Calculations on the (11-20) surface of ilmenite-type ZnTiO3 [R-3] (5.1 Å film) with SevenNet-0 (machine-learned potential) yield a surface energy of 0.84 J/m². When MgO (Fm-3m) is measured, the mean surface energy is 1 J/m² (298 K, in vacuum). Calculations on the (10-10) surface of B4 MgO (11.4 Å film) with DFT-r2SCAN yield a surface energy of 1.51 J/m². With DFT-PBE, we obtain for the (110) surface of NbTiCN [P4/mmm] (8.7 Å film) (remark: doubtful: it includes the strain energy of another functional's geometry) a surface energy of 1.39 J/m². Calculations on the (100) surface of C11b WSi<sub>2</sub> (6.5 Å film) with DFT-PBE yield a surface energy of 2.70 J/m². With DFT-r2SCAN, we obtain for the (110) surface of LiIrGa2 [Fm-3m] (6.4 Å film) a surface energy of 1.09 J/m². With DFT-r2SCAN, we obtain for the (010) surface of NiCu5 [C2/m] (3.8 Å film) (remark: doubtful: it includes the strain energy of another functional's geometry) a surface energy of 1.87 J/m². Calculations on the (11-20) surface of MgZn3O4 [P3m1] (6.5 Å film) with PBEsol+D3(BJ) (remark: doubtful: it includes the strain energy of another functional's geometry) yield a surface energy of 1.61 J/m². Calculations on the (100) surface of Ag<sub>2</sub>KAsO<sub>4</sub> [I-42m] (5.9 Å film) with DFT-r2SCAN yield a surface energy of 0.39 J/m². Calculations on the (110) surface of rock-salt SrS (16.9 Å film) with SCAN (remark: doubtful: it includes the strain energy of another functional's geometry) yield a surface energy of 0.94 J/m². With SCAN, we obtain for the (110) surface of SnPtS4 [Imma] (10.2 Å film) (remark: doubtful: it includes the strain energy of another functional's geometry) a surface energy of 0.62 J/m². With DFT-PBEsol, we obtain for the (11-20) surface of ilmenite SnMgO<sub>3</sub> (10.6 Å film) a surface energy of 1.61 J/m². Calculations on the (110) surface of fcc Ru (9.3 Å film) with EAM (force field) yield a surface energy of 2.90 J/m².